DFT results

crystal & space group & system & theory & remark & result \\
\hline
Co3Ga2Al & P4/mmm & - & DFT (PBEsol) & - & DOS within ~0.4 eV of EF 0.588 states/eV per atom \\
trigonal SnTa3Se6Te2 & P3m1, #156 & at p = 4.5 GPa & LDA+SOC & - & DOS within ~0.4 eV of EF 0.537 states/eV per atom \\
NbWTa2Te8 & Pmm2 & - & MS0 & - & DOS within ~0.4 eV of EF 0.599 states/eV per atom \\
orthorhombic SrEuPd2As2 & Imm2, #44 & - & hybrid DFT (HSE06) & - & DOS within ~0.4 eV of EF 0.574 states/eV per atom; spin polarization P close to the Fermi level 32.76 %; max. atomic spin moment ms 6.852 μ_B \\
triclinic Ta4Nb7 & P-1, #2 & at p = 9 GPa & DFT (r2SCAN) & - & DOS within ~0.4 eV of EF 1.308 states/eV per atom \\
orthorhombic Ag2CdSiTe4 & Ama2, #40 & - & DFT (PBEsol) & doubtful: it relaxed to a cell whose proportions differ from the given one's by over 8% & DOS within ~0.4 eV of EF 0.352 states/eV per atom; energy relative to the ordered I-42m structure 85.10 meV atom⁻¹ \\
trigonal NiGa4 & P3121, #152 & - & DFT (r2SCAN) & - & DOS within ~0.4 eV of EF 0.340 states/eV per atom \\
In2AlN2Sb & P3m1 & - & hybrid DFT (HSE06) & doubtful & DOS within ~0.4 eV of EF 0.119 states/eV per atom \\
hexagonal Ba5Ga5Sn & P-6m2, #187 & - & DFT (PBEsol) & - & DOS within ~0.4 eV of EF 0.430 states/eV per atom \\
monoclinic Zr4S5Te3 & Pm, #6 & - & MS-PBEl & - & DOS within ~0.4 eV of EF 0.164 states/eV per atom \\
trigonal In3HfRh8 & P3m1, #156 & - & BLYP & - & DOS within ~0.4 eV of EF 0.987 states/eV per atom \\
triclinic HfNbTaTiC4 & P-1, #2 & biaxially strained by -2.4% in the (100) plane, cell otherwise fixed & BEEF-vdW & - & DOS within ~0.4 eV of EF 0.283 states/eV per atom \\
orthorhombic TiNb2MoS8 & Imm2, #44 & at p = 0.5 GPa & r2SCAN+D3(BJ) & - & DOS within ~0.4 eV of EF 0.612 states/eV per atom \\
tetragonal NbMoO5 & P4/nmm, #129 & - & DFT (LDA) & - & DOS within ~0.4 eV of EF 0.311 states/eV per atom \\
hexagonal Nb4SnC3 & P63/mmc, #194 & - & DFT (r2SCAN) & - & DOS within ~0.4 eV of EF 0.403 states/eV per atom \\
monoclinic Y5Rh2O12 & C2/m, #12 & at p = 4 GPa & DFT (r2SCAN) & - & DOS within ~0.4 eV of EF 0.213 states/eV per atom; spin polarization P close to the Fermi level -85.70 %; max. atomic spin moment ms 0.765 μ_B \\
orthorhombic YTiNi & Pnma, #62 & in the ScTiNi lattice & DFT (r2SCAN) & - & DOS within ~0.4 eV of EF 0.774 states/eV per atom; GH 31.89 GPa; Young's modulus (Voigt–Reuss–Hill average) 89.18 GPa; Poisson's ratio νH in the Hill approximation 0.398; aggregate compressional wave velocity VP 5.394 km/s; transverse elastic wave velocity in the polycrystal 2.220 km/s \\
monoclinic Zr3TiCo4Ge4 & Pm, #6 & uniaxial [100] strain of +2.4%, laterally clamped & MS1 & - & DOS within ~0.4 eV of EF 0.659 states/eV per atom \\
Co3Pt4Cu5 & P3m1 & -1.5% uniaxial strain along [11-20] & DFT (r2SCAN) & - & DOS within ~0.4 eV of EF 0.639 states/eV per atom; spin polarization P close to the Fermi level -30.06 %; max. atomic spin moment ms 2.097 μ_B; energy difference ΔE with respect to the unstrained lattice 2.736 meV atom⁻¹; uniaxial stress (+ tensile, − compressive) -4.714 GPa \\
rhombohedral Zr5S8 & R-3m, #166 & - & DFT (r2SCAN) & - & DOS within ~0.4 eV of EF 0.357 states/eV per atom \\
trigonal Mg3HfIr8 & P3m1, #156 & - & MS-B86bl & - & DOS within ~0.4 eV of EF 0.627 states/eV per atom \\
Ca3Cu2O4Cl2 & I4/mmm & - & LAK & - & DOS within ~0.4 eV of EF 0.142 states/eV per atom \\
Ba5SrLa2Cd8 & I4/mmm & - & DFT (PBEsol) & - & DOS within ~0.4 eV of EF 0.833 states/eV per atom \\
tetragonal La3Pt2O7 & I4/mmm, #139 & - & optB88-vdW & - & DOS within ~0.4 eV of EF 0.136 states/eV per atom \\